- fluorite-type SnO2 in Fm-3m: MACE-MPA-0 (machine-learned potential) arithmetic mean of the Voigt and Reuss shear moduli 72.03 GPa, Young's modulus (Voigt–Reuss–Hill average) 195.1 GPa, energy difference ΔE vs. the rutile-type polymorph 216.8 meV per atom; vs measured: SnO2 (P42/mnm): Young's modulus 230 GPa (typical, dense ceramic); SnO2 (cassiterite (rutile structure), P42/mnm): shear modulus 101.8 GPa (298 K, isotropic average)
- IMgScSe₂ in I-4m2: PET-MAD-S 1.6+D3(BJ) (machine-learned potential) arithmetic mean of the Voigt and Reuss shear moduli 15.27 GPa, Young's modulus (Voigt–Reuss–Hill average) 41.17 GPa, elastic constant C11 58.08 GPa, elastic constant C12 27.94 GPa, elastic constant C13 39.49 GPa, elastic constant C33 98.79 GPa
- cubic BaTiO3 in Pm-3m: PBEsol arithmetic mean of the Voigt and Reuss shear moduli 116.4 GPa, Young's modulus (Voigt–Reuss–Hill average) 287.2 GPa, elastic constant C11 319.1 GPa, elastic constant C12 110.1 GPa, elastic constant C44 125.1 GPa; vs measured: Young's modulus 120 GPa (cubic, ceramic, above Tc), C11 214 GPa (cubic), C12 140 GPa (cubic), C44 119 GPa (cubic); BaTiO3 (tetragonal, P4mm): shear modulus 67 GPa (polycrystal, 293 K)
- B₃InP₄ in P-43m: PBE (remark: doubtful) arithmetic mean of the Voigt and Reuss shear moduli 69.96 GPa, Young's modulus (Voigt–Reuss–Hill average) 175.2 GPa, elastic constant C11 199.3 GPa, elastic constant C12 76.95 GPa, elastic constant C44 76.51 GPa, ν_VRH 0.252
- CrN₂Nb in P-6m2: MACE-MPA-0 (machine-learned potential) arithmetic mean of the Voigt and Reuss shear moduli 133.0 GPa, Young's modulus (Voigt–Reuss–Hill average) 343.4 GPa, elastic constant C11 442.4 GPa, elastic constant C12 138.6 GPa, elastic constant C13 169.3 GPa, elastic constant C33 682.2 GPa
- N₃Sc₂Y in P2/m: SevenNet-l3i5 (machine-learned potential) arithmetic mean of the Voigt and Reuss shear moduli 121.5 GPa, Young's modulus (Voigt–Reuss–Hill average) 297.7 GPa, ν_VRH 0.226, polycrystalline P-wave velocity 8.439 km s⁻¹, vt (polycrystal) 5.023 km s⁻¹, θD^el 709.7 K
- ilmenite-type MnNiO₃: PBE arithmetic mean of the Voigt and Reuss shear moduli 98.59 GPa, Young's modulus (Voigt–Reuss–Hill average) 252.4 GPa, elastic constant C11 343.6 GPa, elastic constant C12 131.0 GPa, elastic constant C13 124.9 GPa, elastic constant C33 282.6 GPa
- Mn3Co6Ga2Ge in P-3m1: MACE-MPA-0 (machine-learned potential) arithmetic mean of the Voigt and Reuss shear moduli 91.17 GPa, Young's modulus (Voigt–Reuss–Hill average) 233.5 GPa, elastic constant C11 338.8 GPa, elastic constant C12 115.3 GPa, elastic constant C13 79.60 GPa, elastic constant C33 369.6 GPa
- AlIn₂N₆Sc₂Y in Cm: PET-OMat-S (machine-learned potential) arithmetic mean of the Voigt and Reuss shear moduli 43.83 GPa, Young's modulus (Voigt–Reuss–Hill average) 117.8 GPa
- NiSi₄TaTi₂ in Pm: PET-OMat-S (machine-learned potential) arithmetic mean of the Voigt and Reuss shear moduli 68.27 GPa, Young's modulus (Voigt–Reuss–Hill average) 178.4 GPa
- CoGaInLa in Cmmm: MACE-MPA-0 (machine-learned potential) arithmetic mean of the Voigt and Reuss shear moduli 32.09 GPa, Young's modulus (Voigt–Reuss–Hill average) 82.73 GPa
- GeHf₅N₈ in Pm: PBEsol arithmetic mean of the Voigt and Reuss shear moduli 44.87 GPa, Young's modulus (Voigt–Reuss–Hill average) 121.0 GPa, ν_VRH 0.348, polycrystalline P-wave velocity 4.754 km s⁻¹, vt (polycrystal) 2.296 km s⁻¹
- ordered CsBr₀.₅I₀.₅ in P4/mmm: PET-MAD-S 1.6+D3(BJ) (machine-learned potential) arithmetic mean of the Voigt and Reuss shear moduli 9.66 GPa, Young's modulus (Voigt–Reuss–Hill average) 23.46 GPa, elastic constant C11 28.36 GPa, elastic constant C12 5.94 GPa, elastic constant C13 6.39 GPa, elastic constant C33 28.67 GPa
- Co₃Ni₃Pt₂ in P4mm: MACE-MPA-0 (machine-learned potential) arithmetic mean of the Voigt and Reuss shear moduli 106.3 GPa, Young's modulus (Voigt–Reuss–Hill average) 273.3 GPa, elastic constant C11 319.3 GPa, elastic constant C12 157.0 GPa, elastic constant C13 163.9 GPa, elastic constant C33 299.7 GPa
- HfMg₄O₈Ti in P222₁: SevenNet-0 (machine-learned potential) arithmetic mean of the Voigt and Reuss shear moduli 63.91 GPa, Young's modulus (Voigt–Reuss–Hill average) 166.2 GPa, ν_VRH 0.301, polycrystalline P-wave velocity 6.945 km s⁻¹, vt (polycrystal) 3.708 km s⁻¹, θD^el 546.0 K
- Al5P4As in I-4: PET-OMAD-S (machine-learned potential) arithmetic mean of the Voigt and Reuss shear moduli 41.21 GPa, Young's modulus (Voigt–Reuss–Hill average) 105.4 GPa, elastic constant C11 125.3 GPa, elastic constant C12 51.32 GPa, elastic constant C13 60.98 GPa, elastic constant C33 116.2 GPa
- Co₂Mo in Fd-3m: PET-OMat-S (machine-learned potential) arithmetic mean of the Voigt and Reuss shear moduli 125.0 GPa, Young's modulus (Voigt–Reuss–Hill average) 310.2 GPa, elastic constant C11 363.8 GPa, elastic constant C12 117.2 GPa, elastic constant C44 126.2 GPa, ν_VRH 0.241
- hexagonal WO3 in P6/mmm: PBE arithmetic mean of the Voigt and Reuss shear moduli 112.5 GPa, Young's modulus (Voigt–Reuss–Hill average) 278.5 GPa, energy per atom referenced to the P-421m structure 29.95 meV per atom, ν_VRH 0.237, polycrystalline P-wave velocity 7.229 km s⁻¹
- TaNiAl2 in I4/mmm: MACE-MPA-0 (machine-learned potential) (remark: doubtful: it relaxed to a cell whose proportions differ from the given one's by over 8%) arithmetic mean of the Voigt and Reuss shear moduli 22.02 GPa, Young's modulus (Voigt–Reuss–Hill average) 62.99 GPa, elastic constant C11 168.4 GPa, elastic constant C12 142.5 GPa, elastic constant C44 31.40 GPa, ν_VRH 0.430
- Ga3AlP3Sb in P3m1: LDA (remark: doubtful) arithmetic mean of the Voigt and Reuss shear moduli 16.73 GPa, Young's modulus (Voigt–Reuss–Hill average) 46.69 GPa, elastic constant C11 94.95 GPa, elastic constant C12 87.18 GPa, elastic constant C13 33.54 GPa, elastic constant C33 169.8 GPa
- C₃Nb₄Ta₂ in Cm: SevenNet-0 (machine-learned potential) arithmetic mean of the Voigt and Reuss shear moduli 65.02 GPa, Young's modulus (Voigt–Reuss–Hill average) 178.0 GPa, total energy minus that of the C2/m configuration in which 50% of pairs are unlike 2.413 meV per atom
- vacancy-ordered double perovskite Cl₆Cs₂Hf: MACE-MPA-0 (machine-learned potential) arithmetic mean of the Voigt and Reuss shear moduli 3.72 GPa, Young's modulus (Voigt–Reuss–Hill average) 9.34 GPa, elastic constant C11 10.61 GPa, elastic constant C12 4.27 GPa, elastic constant C44 4.14 GPa, ν_VRH 0.256
- BCT-OZn: rev-vdW-DF2 arithmetic mean of the Voigt and Reuss shear moduli 32.26 GPa, Young's modulus (Voigt–Reuss–Hill average) 89.13 GPa, elastic constant C11 143.7 GPa, elastic constant C12 99.00 GPa, elastic constant C13 113.9 GPa; vs measured: OZn (wurtzite, P63mc): shear modulus 46.3 GPa (single crystal, 298 K, Hill average from single-crystal constants, ultrasonic pulse), Young's modulus 126 GPa (single crystal, average computed from measured stiffnesses)
- LuO₃Y in P3m1: SevenNet-l3i5 (machine-learned potential) arithmetic mean of the Voigt and Reuss shear moduli 35.34 GPa, Young's modulus (Voigt–Reuss–Hill average) 98.04 GPa, elastic constant C11 251.2 GPa, elastic constant C12 148.5 GPa, elastic constant C13 96.29 GPa, elastic constant C33 169.3 GPa